[DD-PBE0] F occupying the oxygen site in underdense a-InGaZnO4 (ρ = 5.53 g cm⁻³), at an O site originally bonded to Ga at 1.81 Å, Zn at 1.92 Å, In at 2.13 Å (remark: a learned potential made the glass; not checked against measurements; one site in one model): (+1/-1) transition level below the conduction band = 0.15 eV